Task: estimate the r2SCAN meta-GGA result for Ti₄Ga₂Sn₅Ge (titanium gallium tin germanide) (Cm).
Answer: average bond length from Ge to its 12 closest atoms 3.055 angstrom and average bond length from Sn to its 12 closest atoms 3.050 angstrom

Q: What does r2SCAN meta-GGA give for CaPdSnGe (calcium palladium tin germanide) (Cmc2₁)?
A: The average bond length from Ge to its 12 closest atoms is 3.128 angstrom.